RPBE gives a periodically ordered alloy containing 1 Se_Mo per 16 Mo lattice sites in Mo (space group Im-3m) (Mo15Se cell in Pm-3m, no net charge, uniaxial-stress tension in [100], other stress components zero) a true tensile stress at 13.8% strain of 21.9 GPa and a true tensile stress at 15% strain of 20.9 GPa.